According to hybrid DFT (HSE06), orthorhombic CaMnAsBr (space group Pmm2, No. 25) (remark: not the ground state) has a largest on-site spin moment of 4.533 μ_B.
At the BLYP level, MgCo3O4 (space group P3m1) (remark: not the ground state) shows a magnetic moment of 1.12 μB per atom.